DFT results

r2SCAN gives trigonal Ba3N8O6P6 (#147) a mean electron effective mass of 1.34 electron masses. r2SCAN predicts that Ba3MoO6 (P21/c) has a mean electron effective mass of 0.94 electron masses. r2SCAN+rVV10, without spin-orbit coupling, over all directions predicts that anti-Ruddlesden-Popper OSb2Sr4 (#139) has a mean electron effective mass of 0.26 electron masses. r2SCAN+rVV10, without spin-orbit coupling, over all directions predicts that orthorhombic BaCdF4 (#36) has a mean electron effective mass of 0.60 electron masses. HSE06 with spin-orbit coupling where it matters gives Ba2PrGaSe5 (Cmc21) (remark: without spin-orbit coupling) a mean electron effective mass of 0.28 electron masses. HSE06 with spin-orbit coupling where it matters, over all directions gives FeSi-type RuSi (#198) a mean electron effective mass of 1.65 electron masses. r2SCAN, without spin-orbit coupling, over all directions predicts that Lu2S3 (R-3c) has a mean electron effective mass of 0.99 electron masses. r2SCAN, without spin-orbit coupling, over all directions predicts that cubic GaN has a mean electron effective mass of 0.18 electron masses. Experimentally, it has an electron mass of 0.15 m_e (zincblende). HSE06 with spin-orbit coupling where it matters, over all directions predicts that orthorhombic SnTe4Zr (#36) has a mean electron effective mass of 0.48 electron masses. r2SCAN, without spin-orbit coupling, over all directions predicts that tetragonal GeO4Zr (#88) has a mean electron effective mass of 1.22 electron masses. HSE06 with spin-orbit coupling where it matters, over all directions predicts that tetragonal CuInSe4Sn (#82) has a mean electron effective mass of 0.16 electron masses. HSE06 with spin-orbit coupling where it matters, over all directions predicts that tetragonal Ge2O6Zr (#136) has a mean electron effective mass of 0.75 electron masses. r2SCAN predicts that tetragonal AlGaMgTe4 (#82) has a mean electron effective mass of 0.41 electron masses. HSE06 with spin-orbit coupling where it matters, over all directions predicts that cubic RhSbTe (#198) has a mean electron effective mass of 1.24 electron masses. HSE06 with spin-orbit coupling where it matters, over all directions predicts that monoclinic SeSi (#12) has a mean electron effective mass of 0.37 electron masses. HSE06 with spin-orbit coupling where it matters, over all directions gives tetragonal double perovskite CdO6Sr2W a mean electron effective mass of 3.28 electron masses. r2SCAN, without spin-orbit coupling, over all directions gives rutile O2Sn a mean electron effective mass of 0.22 electron masses. As measured, it has an electron mass of 0.3 m_e (density-of-states). HSE06 with spin-orbit coupling where it matters, over all directions predicts that orthorhombic In3O7V (#63) has a mean electron effective mass of 1.37 electron masses. HSE06 with spin-orbit coupling where it matters, over all directions gives rhombohedral CdMgO2 (#166) a mean electron effective mass of 0.27 electron masses. HSE06 with spin-orbit coupling where it matters, over all directions predicts that monoclinic Cu2GeS2Te2Zn (#5) has a mean electron effective mass of 0.23 electron masses. r2SCAN+rVV10, without spin-orbit coupling, over all directions gives rhombohedral Al2MgS2Te2 (#166) a mean electron effective mass of 0.37 electron masses. HSE06 with spin-orbit coupling where it matters, over all directions predicts that orthorhombic BiFO6Ta2 (#74) has a mean electron effective mass of 0.83 electron masses. r2SCAN, without spin-orbit coupling, over all directions gives orthorhombic B5Lu3O12 (#53) a mean electron effective mass of 1.13 electron masses. r2SCAN gives Zr3SiO8 (I-42m) a mean electron effective mass of 1.89 electron masses.